{"compound": "intermetallic BaPt2Ga3", "space_group": "Cmcm, no. 63", "method": "r2SCAN", "imaginary part of the interband dielectric function at 3 eV": 10, "imaginary part of the interband dielectric function at 5 eV": 7.1}
{"compound": "manganese palladium antimonide MnPd9Sb2", "space_group": "P4/mmm, no. 123", "method": "r2SCAN", "calculated electronic band gap [eV]": 0.00}
{"compound": "Ru2RhAl3", "space_group": "Cmmm", "method": "r2SCAN", "reflectance at 450 nm [%]": 40, "reflectance at 550 nm [%]": 34, "reflectance at 633 nm [%]": 35, "reflectance at 650 nm [%]": 38}
{"compound": "intermetallic La4Rh7Bi6", "space_group": "Im-3m, no. 229", "method": "r2SCAN", "La 5d electron count per atom (filled states)": 2.2, "La 5d-band center vs. EF (occupied states) [eV]": -2.82, "La 4f electron count per atom (filled states)": 0.2, "La 4f-band center vs. EF (occupied states) [eV]": -2.13, "Rh 4d electron count per atom (filled states)": 8.4, "Rh 4d-band center vs. EF (occupied states) [eV]": -2.33}
{"compound": "intermetallic Y5GaAl2", "space_group": "I4/mcm, no. 140", "method": "r2SCAN", "G [GPa]": 34.2, "tensile modulus [GPa]": 85.4, "Poisson's ratio": 0.25, "ρ [g cm⁻³]": 4.41, "modulus of hydrostatic compression [GPa]": 55.4, "AU": 0.95}
{"compound": "barium copper plutonium oxide Ba3CuPu2O9", "space_group": "C2/m, no. 12", "method": "r2SCAN", "nearest-neighbour bond length d(Cu–O) [Å]": 1.99, "nearest-neighbour bond length d(Pu–O) [Å]": 2.03, "nearest-neighbour bond length d(Ba–O) [Å]": 2.77}
{"compound": "Hf2VRu5B2", "space_group": "P4/mbm", "method": "r2SCAN", "avg. Im ε_inter for λ from 800 to 2500 nm": 17}
{"compound": "intermetallic ScFeAl5", "space_group": "P4/mmm, no. 123", "method": "r2SCAN", "magnetic moment per atom [μB per atom]": 0.00}
{"compound": "rubidium potassium neptunium selenide RbK3Np2Se6", "space_group": "C2/m, no. 12", "system": "237Np Mössbauer spectroscopy", "method": "r²SCAN+rVV10", "Np Mössbauer isomer shift with respect to NpAl2 [mm/s]": 1}
{"compound": "copper gallium chloride CuGaCl4", "space_group": "P-42c, no. 112", "method": "r2SCAN", "elastic tensor component C11 [GPa]": 19.4, "elastic tensor component C12 [GPa]": 6.7, "elastic tensor component C13 [GPa]": 14.6, "elastic tensor component C33 [GPa]": 29.2, "elastic tensor component C44 [GPa]": 12.4, "elastic tensor component C66 [GPa]": 6.0}
{"compound": "barium nickel phosphide BaNiP", "space_group": "Cmce, no. 64", "method": "r2SCAN", "absorption cross section per unit volume of a small sphere in water from 400 to 700 nm [μm²/μm³]": 20, "absorption cross section per unit volume of a small sphere in water from 700 to 1350 nm [μm²/μm³]": 4.3}
{"compound": "scandium indium selenide Sc3In2Se6", "space_group": "C2/m, no. 12", "method": "r²SCAN+rVV10", "reflectance at 450 nm [%]": 39, "reflectance at 550 nm [%]": 33, "reflectance at 633 nm [%]": 31, "reflectance at 650 nm [%]": 31}
{"compound": "intermetallic Y2Ni4Al5", "space_group": "Fmmm, no. 69", "method": "r2SCAN", "N(EF) [per eV per atom]": 0.39}
{"compound": "iron cobalt silicide FeCoSi2", "space_group": "Cm, no. 8", "method": "r2SCAN", "ωp [eV]": 2.78, "Fermi-surface rms average of vF [×10⁵ m/s]": 2.70, "ρ·λ [×10⁻¹⁶ Ω m²]": 21.4, "min. plasma freq. [eV]": 1.52, "maximum plasma frequency [eV]": 3.27, "product of resistivity and electron mean free path along the most favourable axis [×10⁻¹⁶ Ω m²]": 14.7}
{"compound": "La4PtGa3", "space_group": "Pmm2", "method": "r2SCAN", "absorption cross section per unit volume of a small sphere in water from 400 to 700 nm [μm²/μm³]": 20, "absorption cross section per unit volume of a small sphere in water from 700 to 1350 nm [μm²/μm³]": 5.7}
{"compound": "Na2Li3FeO4", "space_group": "Pnnm", "method": "r²SCAN+U", "elastic tensor component C11 [GPa]": 140, "elastic tensor component C12 [GPa]": 30.2, "elastic tensor component C13 [GPa]": 56.7, "elastic tensor component C22 [GPa]": 128, "elastic tensor component C23 [GPa]": 45.2, "elastic tensor component C33 [GPa]": 151}
{"compound": "yttrium bismuth sulfide Y3BiS2", "space_group": "P-3m1, no. 164", "method": "r2SCAN", "ωp [eV]": 3.07, "Fermi-surface rms average of vF [×10⁵ m/s]": 4.74, "ρ·λ [×10⁻¹⁶ Ω m²]": 27.5, "min. plasma freq. [eV]": 2.16, "maximum plasma frequency [eV]": 3.43, "product of resistivity and electron mean free path along the most favourable axis [×10⁻¹⁶ Ω m²]": 22.3}
{"compound": "C20H34N4O18U2", "space_group": "P-1, no. 2", "method": "r²SCAN+rVV10", "B/G": 2.47, "longitudinal wave velocity [km/s]": 3.31, "S-wave velocity VS [km/s]": 1.70, "average sound speed v_avg [km/s]": 1.90, "Debye temperature [K]": 272, "minimum lattice thermal conductivity κ_min [W/m·K]": 0.86}
{"compound": "cadmium tin arsenide Cd2SnAs4", "space_group": "Pnma, no. 62", "method": "r²SCAN+rVV10", "conduction-band effective mass along c [mₑ]": 0.13, "electron mass parallel to the b-axis [mₑ]": 0.22, "electron effective mass me* along the a direction [mₑ]": 0.37}
{"compound": "intermetallic Ba3Sr2Al5Sn", "space_group": "P-6m2, no. 187", "method": "r2SCAN", "ε1 at 633 nm": 4.2, "imaginary part of the dielectric function at 633 nm": 20}
{"compound": "intermetallic YbAc2Mg", "space_group": "Fm-3m, no. 225", "method": "r2SCAN", "nearest-neighbour bond length d(Ac–Mg) [Å]": 3.64, "nearest-neighbour bond length d(Yb–Ac) [Å]": 3.64}
{"compound": "Zr3CNS", "space_group": "P-3m1", "method": "r2SCAN", "formation energy per atom [eV/atom]": -1.60}
{"compound": "calcium cadmium oxide Ca9CdO10", "space_group": "C2/m, no. 12", "method": "r²SCAN shifted to the HSE06 gap", "long-wavelength limit of the optical refractive index n∞": 1.86, "ε∞": 3.47, "real part of the complex refractive index at 589 nm": 1.89, "long-wavelength birefringence": 0.000, "refractive-index anisotropy at 589 nm": 0.000, "Abbe number": 38}
{"compound": "cesium indium sulfide CsIn7S9", "space_group": "Pmmn, no. 59", "method": "r²SCAN+rVV10", "conduction-band effective mass along c [mₑ]": 0.30, "electron effective mass me* along the a direction [mₑ]": 0.30, "electron mass parallel to the b-axis [mₑ]": 0.51}